Simulation summary

formula & symmetry & functional & calculated E_gap with SO coupling [eV] \\
\hline
Sr3Cu2Sb4 & C2/m, monoclinic & r2SCAN+rVV10 & 0.00 \\